compound  case  theory  remark  electronic reaction energy ΔE_r [eV]  Gibbs reaction energy at 200 °C, all gases at 1 bar each [eV]  Gibbs reaction energy at 300 °C, all gases at 1 bar each [eV]  Gibbs reaction energy at 400 °C, all gases at 1 bar each [eV]
reaction Co(tmeda)Cl2(g) → Co(s) + CH3N(CH3)CHCHN(CH3)CH3(g) + Cl2(g) + H2(g)  tmeda: tetramethylethylenediamine  RPBE//rev-vdW-DF2  this method missed its lab check, putting depositions too far uphill  3.19  1.57  1.30  1.02